{"compound": "TiPdSn", "space_group": "P6_3/mmc", "method": "DFT-r2SCAN", "atomic volume [Å³/atom]": 18}
{"compound": "Y3Zn8In", "space_group": "R3m", "method": "DFT-r2SCAN", "small-sphere absorption in water over the 400–700 nm range [μm²/μm³]": 18, "small-sphere absorption in water over the 700–1350 nm range [μm²/μm³]": 3.3}
{"compound": "Cu2PdGe", "space_group": "Fmmm", "method": "DFT-r2SCAN", "Bader partial charge averaged over Cu sites [e]": 0.13, "Bader partial charge averaged over Pd sites [e]": -0.40, "Bader partial charge averaged over Ge sites [e]": 0.15}
{"compound": "lutetium oxysulfide", "space_group": "P-3m1", "method": "DFT-r2SCAN", "avg. Bader vol. (Lu) [Å^3]": 12.4, "avg. Bader vol. (O) [Å^3]": 13.4, "avg. Bader vol. (S) [Å^3]": 25.2}
{"compound": "TlAuSnTe2", "space_group": "P2/c", "method": "r²SCAN+rVV10", "avg. Bader vol. (Tl) [Å^3]": 31.4, "avg. Bader vol. (Au) [Å^3]": 27.0, "avg. Bader vol. (Sn) [Å^3]": 25.5, "avg. Bader vol. (Te) [Å^3]": 39.3}
{"compound": "CaNiAl", "space_group": "Pbcm", "method": "DFT-r2SCAN", "first-neighbor distance r(Ni–Al) [Å]": 2.44, "first-neighbor distance r(Ca–Ni) [Å]": 2.82}
{"compound": "LaCu2Al", "space_group": "R-3m", "method": "DFT-r2SCAN", "ħω_p [eV]": 4.60, "root-mean-square Fermi velocity [×10⁵ m/s]": 4.89, "ρ0 × λ [×10⁻¹⁶ Ω m²]": 13.3, "plasma frequency along the direction where it is lowest [eV]": 3.54, "highest plasma frequency ωp in any direction [eV]": 5.05, "resistivity–mean free path product along the best axis [×10⁻¹⁶ Ω m²]": 12.0}
{"compound": "Sr5Sb2O2", "space_group": "Ima2", "method": "r²SCAN+rVV10", "hole eff. mass (c direction) [mₑ]": 0.38, "hole effective mass along b [mₑ]": 0.39, "hole effective mass along [100] [mₑ]": 2.8}
{"compound": "CaY3In4", "space_group": "R-3m", "method": "DFT-r2SCAN", "ħω_p [eV]": 3.50, "root-mean-square Fermi velocity [×10⁵ m/s]": 4.86, "ρ0 × λ [×10⁻¹⁶ Ω m²]": 22.8, "plasma frequency along the direction where it is lowest [eV]": 3.44, "highest plasma frequency ωp in any direction [eV]": 3.61, "resistivity–mean free path product along the best axis [×10⁻¹⁶ Ω m²]": 20.3}
{"compound": "InIrO4", "space_group": "P2/c", "method": "DFT-r2SCAN", "formation energy from the elements [eV per atom]": -1.2}
{"compound": "C5H6Br2N2", "space_group": "Cmce", "method": "r²SCAN+rVV10", "bulk modulus [GPa]": 15}
{"compound": "InGaSn", "space_group": "I4mm", "method": "DFT-r2SCAN", "orbital-resolved DOS at EF for In 5s (eV⁻¹ per In atom)": 0.12, "orbital-resolved DOS at EF for In 5p (eV⁻¹ per In atom)": 0.25, "orbital-resolved DOS at EF for Ga 4s (eV⁻¹ per Ga atom)": 0.10, "orbital-resolved DOS at EF for Ga 4p (eV⁻¹ per Ga atom)": 0.27, "orbital-resolved DOS at EF for Sn 5s (eV⁻¹ per Sn atom)": 0.078, "orbital-resolved DOS at EF for Sn 5p (eV⁻¹ per Sn atom)": 0.38}
{"compound": "yttrium(III) selenide", "space_group": "P2_1/m", "method": "r²SCAN+rVV10 shifted to the HSE06 gap", "n (λ = 589 nm, E at 35° to c)": 2.61, "589 nm refractive index along an indicatrix axis inclined at 45° to a": 2.72, "refractive index nb at 589 nm": 2.77}
{"compound": "PbB5O7F3", "space_group": "Cmc21", "method": "DFT-r2SCAN", "number of electrons in occupied 6s states per Pb atom": 1.9, "centroid of the occupied Pb 6s PDOS (E_VBM = 0) [eV]": -4.12, "number of electrons in occupied 6p states per Pb atom": 0.7, "centroid of the occupied Pb 6p PDOS (E_VBM = 0) [eV]": -3.41, "number of electrons in occupied 2p states per B atom": 1.0, "centroid of the occupied B 2p PDOS (E_VBM = 0) [eV]": -5.48}
{"compound": "SrMgPt2Ge2", "space_group": "P-3m1", "method": "DFT-r2SCAN", "N(EF) with SOC [per eV per atom]": 0.40}
{"compound": "BaLa2Mn6Si6", "space_group": "I4/mmm", "method": "DFT-r2SCAN", "atomic volume [Å³/atom]": 20}
{"compound": "Y4Au2Zn", "space_group": "R-3m", "method": "DFT-r2SCAN", "atomic volume [Å³/atom]": 25}
{"compound": "LiMgPdSn-type MnFeCoGe", "method": "DFT-r2SCAN", "density of electronic states at εF [per eV per atom]": 0.86}
{"compound": "MnSeO4", "space_group": "Pmn21", "method": "r²SCAN+U", "number of electrons in occupied 3d states per Mn atom": 5.1, "centroid of the occupied Mn 3d PDOS (E_VBM = 0) [eV]": -1.92, "number of electrons in occupied 4p states per Se atom": 1.4, "centroid of the occupied Se 4p PDOS (E_VBM = 0) [eV]": -6.40, "number of electrons in occupied 2p states per O atom": 4.9, "centroid of the occupied O 2p PDOS (E_VBM = 0) [eV]": -3.34}
{"compound": "ordered Mg0.5Zn1.5Ir", "space_group": "Cmmm", "method": "DFT-r2SCAN", "density of electronic states at εF [per eV per atom]": 0.24}
{"compound": "PaPu4O10", "space_group": "I4/m", "method": "DFT-HSE06", "computed minimum direct band gap [eV]": 0.19}
{"compound": "CaRhAlSi2", "space_group": "I-4m2", "method": "DFT-HSE06", "computed bandgap energy [eV]": 0.0}
{"compound": "Eu3Al2Ge4", "space_group": "C2/m", "method": "DFT-r2SCAN", "magnetization [T]": 1.19, "P(EF) [%]": 89}
{"compound": "LaAg8Te6", "space_group": "R-3", "method": "r²SCAN+rVV10", "principal EFG component Vzz at the La site [×10²¹ V/m²]": 0.43, "La-site field-gradient asymmetry parameter": 0.00, "La NQCC (absolute value) [MHz]": 2.12, "highest La NQR frequency [MHz]": 0.455, "principal EFG component Vzz at the Te site [×10²¹ V/m²]": -18.6, "Te-site field-gradient asymmetry parameter": 0.70}